| formula | symmetry | case | method | result |
|---|---|---|---|---|
| SrZn2 | P6/mmm | (11-20) surface, 11.1 Å film | r2SCAN+SOC | density of states N(E) averaged over approximately E$_F$ ± 0.2 eV 0.692 states/eV per atom |
| tetragonal Nb$_2$TiAs(110) slab | I$\bar{4}$, tetragonal | 14.4 Å film | optB88-vdW | density of states N(E) averaged over approximately E$_F$ ± 0.2 eV 0.920 states/eV per atom |
| tetragonal Pt$_4$BaSi$_4$(100) slab | I4/m, tetragonal | 4.2 Å film | GGA-PBEsol | density of states N(E) averaged over approximately E$_F$ ± 0.2 eV 0.598 states/eV per atom |
| tetragonal ZnIr$_2$Cr(110) slab | P4/mmm, tetragonal | 3.8 Å film | GGA-PBEsol | density of states N(E) averaged over approximately E$_F$ ± 0.2 eV 1.178 states/eV per atom |
| tetragonal Ni$_2$Ti$_3$ | P4/mmm, tetragonal | - | GGA-PBEsol | density of states N(E) averaged over approximately E$_F$ ± 0.2 eV 1.236 states/eV per atom; VRH shear modulus G 37.92 GPa; E$_{VRH}$ 105.3 GPa; C$_{11}$ 191.3 GPa; C$_{12}$ 139.6 GPa; C$_{13}$ 144.2 GPa |
| hexagonal Ga$_2$Cu$_3$Mg(10$\bar{1}$0) slab | P6$_3$/mmc, hexagonal | 10.8 Å film | r2SCAN+rVV10 | density of states N(E) averaged over approximately E$_F$ ± 0.2 eV 0.292 states/eV per atom |
| BaYZn2Ge2 | P-3m1 | - | r2SCAN meta-GGA | density of states N(E) averaged over approximately E$_F$ ± 0.2 eV 0.554 states/eV per atom |
| NiCuSn2 | P-3m1 | (11-20) surface, 8.0 Å film | r2SCAN meta-GGA | density of states N(E) averaged over approximately E$_F$ ± 0.2 eV 0.620 states/eV per atom |